First-principles data

Calculations on CO2 in Pna21 with HSE06 yield a calculated band-gap energy of 9.82 eV.

Calculations on orthorhombic tridymite (SiO2) in C2221 (-3% uniaxial strain along [001], other dimensions held) with rMGGAC yield a calculated band-gap energy of 6.79 eV. When unstrained SiO2 (amorphous) is measured, the band gap is 8.8 eV (photoconductivity threshold taken as the gap).

Calculations on CsYCdCl6 in P312, no. 149 with HSE06 yield a calculated band-gap energy of 5.57 eV.

With PBEsol+SOC, we obtain for Ti2CoNi3Al6 in I4mm a calculated band-gap energy of 0.00 eV.

With rMS-RPBEl, we obtain for MoReS3Te in P3m1, no. 156 a calculated band-gap energy of 0.00 eV.

With HSE06, we obtain for AlB2N3 in Imm2 (+2% biaxial strain in the (010) plane) a calculated band-gap energy of 4.58 eV.

With r²SCAN, we obtain for Pd3Sn in Pmmn, no. 59 (on the lattice of Cu3Sn) a calculated band-gap energy of 0.00 eV.

Calculations on Al3BN3P in P3m1, no. 156 with mBJ yield a calculated band-gap energy of 2.63 eV.

With LDA, we obtain for Ti5Ru4Al in P4/mmm, no. 123 a calculated band-gap energy of 0.00 eV.

With r²SCAN+SOC, we obtain for La2Ge2Se in R-3m (at 8 GPa) a calculated band-gap energy of 0.00 eV.

Calculations on TaN in P-62m (at 2 GPa) with HISS yield a calculated band-gap energy of 0.00 eV. In experiments on TaN (ε, hexagonal, P-62m) at ambient pressure, the band gap is 0 eV (a metal, no gap).

Calculations on AlB2-type ScB2 in P6/mmm, no. 191 (+3% uniaxial strain along [0001], other dimensions held) with HSE06 yield a calculated band-gap energy of 0.00 eV. Measurements on unstrained ScB2 (P6/mmm) find a band gap of 0 eV (a metal, no gap).

Calculations on HfZrGe in P4/nmm with HSEsol yield a calculated band-gap energy of 0.00 eV.

Calculations on B3N2As in I-4m2, no. 119 (+2.25% uniaxial strain along [110]) with WC yield a calculated band-gap energy of 0.80 eV.

Calculations on ordered ZnS0.5Se0.5 in P3m1, no. 156 (+1% biaxial strain in the (0001) plane) with DD-RSH-CAM yield a calculated band-gap energy of 3.12 eV.

With HISS, we obtain for Au2CdSnS3Se in Cm, no. 8 a calculated band-gap energy of 1.36 eV.

Calculations on Cd2Pb3S2Te3 in R3m with r²SCAN+rVV10 yield a calculated band-gap energy of 0.18 eV.

With HSE06, we obtain for B2 W0.5Mo0.5 in Pm-3m, no. 221 a calculated band-gap energy of 0.00 eV.

Calculations on LaYAuGe in Amm2, no. 38 with HSE06 yield a calculated band-gap energy of 0.00 eV.

Calculations on HfH2S2 in C2/m, no. 12 with HSEsol yield a calculated band-gap energy of 1.98 eV.

With PBEsol, we obtain for CsAcTe2 in P63/mmc a calculated band-gap energy of 1.79 eV.

With r²SCAN, we obtain for K2PdS2 in Immm, no. 71 a calculated band-gap energy of 1.30 eV.

Calculations on YTeBr in Pmmn, no. 59 (+2% biaxial strain in the (001) plane) with DD-RSH-CAM yield a calculated band-gap energy of 2.70 eV.

Calculations on ordered Mg0.5Hg0.5BeTe2 in P-42m, no. 111 with r²SCAN+D3(BJ) yield a calculated band-gap energy of 1.16 eV.

With r²SCAN, we obtain for TaSi in P213 a calculated band-gap energy of 0.00 eV.

With HSEsol, we obtain for SnGe8Pb3 in Pmm2 a calculated band-gap energy of 0.00 eV.

Calculations on B7P2As3Sb2 in R3m, no. 160 (+3.6% biaxial strain in the (11-20) plane, other dimensions held) with HSE06 yield a calculated band-gap energy of 0.79 eV.

With HSE06, we obtain for TiVC in Cmmm a calculated band-gap energy of 0.00 eV.

With r²SCAN, we obtain for Fe3Ir4Ga in P4/mmm a calculated band-gap energy of 0.00 eV.

Calculations on wurtzite ZnO in P63mc with HSE12s yield a calculated band-gap energy of 2.99 eV. As measured, ZnO (P63mc) has a band gap of 3.3 eV (hexagonal).

With PBEsol, we obtain for Ti2Ni5Pd in I4/mmm, no. 139 a calculated band-gap energy of 0.00 eV.

With r²SCAN, we obtain for HfO2 in Pnma a calculated band-gap energy of 5.33 eV. As measured, HfO2 (amorphous) has a band gap of 5.7 eV (electron energy loss spectroscopy).